DFT results

Crystal & Space group & Functional & Energy of formation [eV per atom] \\
\hline
La$_2$GaSi$_2$ & P4/mbm, #127 & optPBE-vdW & -0.64 \\
RbAlC2O6 & R-3 & GGA-PBEsol & -2.03 \\
Ti$_2$CO & R3m, #160 & N12 & -1.73 \\
BaZnCu & P-6m2, #187 & LDA & -0.07 \\